Simulation summary

compound & space group & case & theory & remark & result \\
\hline
hydroxylated (0001) surface of hexagonal La$_{2}$O$_{3}$ with 10.0 OH groups per nm² & - & reaction O-H* + AlEt3 → O-AlEt2* + C2H6 (first ligand exchange), 1.20 nm² supercell & r2SCAN+rVV10 & - & R(H-C) in the transition-state geometry, new bond 1.65 angstrom; R(Al-O) in the transition-state geometry, new bond 1.89 angstrom; R(O-H) in the transition-state geometry, bond broken 1.06 angstrom; R(Al-C) in the transition-state geometry, bond broken 2.33 angstrom; lower bound on the size of the imaginary frequency along the reaction coordinate at the TS 334 cm^-1 \\
In-Ga-Zn oxide (amorphous, 10:1:1 metal atomic ratio) & - & O atom (neighbours In at 2.16 Å (which has 6 O), In at 2.16 Å (6 O), In at 2.18 Å (6 O), In at 2.19 Å (5 O); 3.65 Å from the defect) at an O vacancy (charge +2; the missing O was bonded to 2 In and 1 Ga; nearest metals Ga at 2.1 Å, In at 2.4 Å, In at 2.4 Å, Zn at 2.9 Å and In at 3.5 Å), broadening width 1 eV, energies corrected to reproduce the experimental peak in ZnO & r2SCAN with half a core hole & not checked against measurements; a learned potential made the glass & O K-edge absorption cross section at the 1st of 2 peaks 1.04 Mb; oxygen K-edge photoabsorption cross section at peak 2 of 2 1.03 Mb \\
pristine α-Al$_{2}$O$_{3}$(1$\bar{1}$02) & - & ordered monolayer of the carboxylic acid C13H26O2 (R-COOH → RCOO* + H*, R = dodecyl, H* on a surface anion) & BEEF-vdW on rev-vdW-DF2 geometries & this kind of calculation missed its lab check & surface coverage giving the lowest energy per molecule, out of 2.74 and 4.11 2.74 molecules/nm² \\
clean TiN(111) surface with titanium termination & - & etch step O2(g) → 2 O (each on 3 Ti) (O2 breaking its O-O bond), 0.93 nm² supercell & r2SCAN+rVV10 & not checked against measurements; its electronic state is in doubt; r2SCAN+rVV10's magnetism here may be an artefact & energy of reaction, separated reactants to product -11.57 eV \\
fluorinated monoclinic HfO2(-111), with 18.3 F per nm², then modified (O replaced by 2 F: 2.3 per nm²) & - & recoil ejection of HfF4 from the surface, collective kick of the HfF$_{4}$ unit (shared ligands in) along the surface normal, outward, 3 Hf–F and 2 F–Hf bonds to the surface, Hf at −1.52 Å relative to the highest atom, 1.31 nm² cell, 0 K & r2SCAN molecular dynamics & not checked against measurements; may be off, as the trajectory didn't conserve energy well; a weaker kick sends it skimming sideways, and might free it in the end; the threshold for a recoil of one of its atoms alone could be quite different & minimum recoil energy for ejection 10.1 eV \\
cubic Rh (rhodium) & Fm$\bar{3}$m, #225 & free-standing (111) slab, 3.95 nm thick,, 18-layer slab & r2SCAN & magnetic here, unlike the bulk, perhaps spuriously; functionals differ widely on its moments & maximum atomic magnetic moment 0.28 Bohr magnetons; minimum local magnetic moment (negative if antiparallel to the largest) -0.06 Bohr magnetons; net total of the atom-resolved magnetic moments (18-atom cell) 0.68 Bohr magnetons \\
diamond (carbon) & - & vacancy-hydrogen pair (V$_\text{C}$–H$_\text{i}$), spin state with total moment 2 μB for defect charge -1 and 1 μB for defect charge -2 & r2SCAN & this method missed its lab check & double acceptor level (−/2−) above E$_{v}$ 3.88 eV; double acceptor level (−/2−) below E$_{c}$ 0.48 eV \\
interstitial H at the coincidence interface of Al3Sc(111) with N-terminated wurtzite AlN(000-1) & - & one solute atom per 1.16 nm², matched at 4:13 surface cells, rotated by 13.9°, AlN strained by 3.2% and 3.2% & PBEsol & the same calculation in r2SCAN missed its lab check; an idealized interface, with no sites tried inside the AlN; on the faces it's nearly two separate defects; the conductor would break within itself first; the fracture surfaces are metastable; includes a transfer of charge that parted faces wouldn't have & Rice-Wang change in work of separation per solute atom, solute on the AlN fracture surface (negative if embrittling) -2.19 eV \\
SiH$_{2}$I$_{2}$ adsorbed on fluorinated bixbyite Y$_{2}$O$_{3}$(111) with 3.1 bridging F per nm² & - & molecular adsorbate, areal density 0.52 nm⁻² & RPBE-D3//r2SCAN+rVV10 & not checked against measurements; at best metastable, as a reacted form is lower in r2SCAN+rVV10 & ΔE$_{ads}$ (negative means binding) -1.06 eV \\
CdSe & F-43m & in shear on (111) along [1-10], other stresses relaxed & r2SCAN & - & strain energy at 21% shear strain 38.8 meV atom⁻¹; strain energy at 24.5% shear strain 51.1 meV atom⁻¹; strain energy at 28% shear strain 64.3 meV atom⁻¹; strain energy at 31.5% shear strain 78.2 meV atom⁻¹; strain energy at 35% shear strain 92.4 meV atom⁻¹; strain energy at 36.8% shear strain 99.4 meV atom⁻¹ \\
reaction MoO2(acac)2(g) + 3 Si2H6(g) → Mo(s) + 2 CH2CCHCCH(g) + 6 SiO(g) + 12 H2(g) & - & acac: acetylacetonate & CCSD(T) with measured sublimation enthalpies & - & enthalpy change of the reaction at 298 K 13.63 eV \\
TS of the protolysis MoCl$_{2}$I$_{3}$(g) + HI(g) → MoClI$_{4}$(g) + HCl(g) & - & along the doublet reaction coordinate & ωB97X-D3(BJ) & - & H-Cl distance (forming bond) 1.70 angstrom; Mayer bond order of the forming H-Cl bond 0.31 \\